| formula | theory | remark | result |
|---|---|---|---|
| a-ZrO₂ covered by crystalline Hf, with 4.5 O/nm² at the interface | DFT (r2SCAN) | a learned potential made the glass; this method failed its lab check | EWF 3.390 eV |
| ScB₁₂/c-BN(110) stack | DFT (r2SCAN) | - | interfacial energy 3.46 J m⁻² |
| Ru(101̄1) grown on AlInN₂(010) [wurtzite (10-10)] | r²SCAN+rVV10 | this method failed a lab check: work of separation | separation work 2.85 J m⁻² |
| WS₂(0001) grown on SnO₂(101) | r²SCAN+rVV10 | - | separation work 0.45 J m⁻²; closest atomic contact across the interface 2.90 Å; dipole potential step across the interface -0.64 eV |
| Pbam PbZrO3(001), distorted by relaxation, on Fm-3m Al(100) | r²SCAN+rVV10 | this method missed its lab check | bulk static dielectric constant of the film material along the film normal 89.1; bulk-crystal electronic permittivity of the film material in the film's out-of-plane direction 5.72 |
| Ru(0001)/baddeleyite-type HfO₂(1̄11) interface | r²SCAN+rVV10 with HSE06 band edges | - | electron barrier height 2.29 eV |
| ferroelectric orthorhombic ZrO₂(110) grown on SrBi₂O₄(100) | r²SCAN+rVV10 | - | separation work 0.77 J m⁻²; closest atomic contact across the interface 2.16 Å; dipole potential step across the interface 1.29 eV |
| cubic ZnS(110) grown on KNO₃(112̄0) | r²SCAN+rVV10 | - | separation work 0.34 J m⁻²; closest atomic contact across the interface 2.15 Å; dipole potential step across the interface 1.29 eV |